Computed values

Sc5SiS4 (space group I4/m), He_i center / r2SCAN / He–host binding energy for a single guest atom: -2.37 eV / relaxation volume Ω_rel of an interstitial helium atom: 9.0 Å3 / change in total magnetization of the cell upon insertion of one He atom: 0.00 μ_B
Ti4C3N (space group Pm-3m), He_i center / r2SCAN / He–host binding energy for a single guest atom: -5.33 eV / relaxation volume Ω_rel of an interstitial helium atom: 6.4 Å3 / change in total magnetization of the cell upon insertion of one He atom: 0.00 μ_B
Zr4SiN2 (space group Cmcm), He_i center / r2SCAN / He–host binding energy for a single guest atom: -3.06 eV / relaxation volume Ω_rel of an interstitial helium atom: 5.4 Å3 / change in total magnetization of the cell upon insertion of one He atom: 0.00 μ_B
MgHg2Se3 (space group Imm2), He_i center / r2SCAN+rVV10 / He–host binding energy for a single guest atom: -0.39 eV / relaxation volume Ω_rel of an interstitial helium atom: 2.8 Å3 / change in total magnetization of the cell upon insertion of one He atom: 0.00 μ_B
BaSrO2 (space group R-3m), He_i center / r2SCAN / He–host binding energy for a single guest atom: -1.00 eV / relaxation volume Ω_rel of an interstitial helium atom: 5.7 Å3 / change in total magnetization of the cell upon insertion of one He atom: 0.00 μ_B
LaNi5Ge3 (space group Cmcm), He_i center / r2SCAN / He–host binding energy for a single guest atom: -2.08 eV / relaxation volume Ω_rel of an interstitial helium atom: 5.9 Å3 / change in total magnetization of the cell upon insertion of one He atom: 0.00 μ_B
MoNi2Rh (space group Pmm2), interstitial He / r2SCAN / He–host binding energy for a single guest atom: -4.13 eV / relaxation volume Ω_rel of an interstitial helium atom: 6.3 Å3 / change in total magnetization of the cell upon insertion of one He atom: 0.00 μ_B
MgSi23 (space group Pm-3n), interstitial He / r2SCAN / He–host binding energy for a single guest atom: -0.04 eV / relaxation volume Ω_rel of an interstitial helium atom: 0.0 Å3 / change in total magnetization of the cell upon insertion of one He atom: 0.00 μ_B
LuBiO2 (space group R-3m), He_i center / r2SCAN / He–host binding energy for a single guest atom: -1.20 eV / relaxation volume Ω_rel of an interstitial helium atom: 5.5 Å3 / change in total magnetization of the cell upon insertion of one He atom: 0.00 μ_B
TiTaSi (space group Fddd), He_i center / r2SCAN / He–host binding energy for a single guest atom: -2.97 eV / relaxation volume Ω_rel of an interstitial helium atom: 4.8 Å3 / change in total magnetization of the cell upon insertion of one He atom: 0.00 μ_B
TaPd6In (space group P4/mmm), He_i center / r2SCAN (remark: in a cell of 16 atoms) / He–host binding energy for a single guest atom: -3.40 eV / relaxation volume Ω_rel of an interstitial helium atom: 12.9 Å3
rock-salt scandium phosphide, He_i center / r2SCAN / He–host binding energy for a single guest atom: -2.64 eV / relaxation volume Ω_rel of an interstitial helium atom: 7.8 Å3 / change in total magnetization of the cell upon insertion of one He atom: 0.00 μ_B